DFT results

Compound  System  Theory  Remark  C_Q (e²qQ/h) of ¹⁷O [MHz]  EFG tensor asymmetry
amorphous form of InGaZnO<sub>4</sub>  O atom (bonded to 2 In, 1 Ga and 1 Zn; 2.63 Å from the defect) at interstitial H (charge -1; as H on metal; nearest metals In at 2.1 Å, In at 2.1 Å, Zn at 2.7 Å, Ga at 2.7 Å and In at 2.7 Å)  r2SCAN  such values missed their lab check; a learned potential made the glass; usually not the lowest form at this charge  4.40  0.66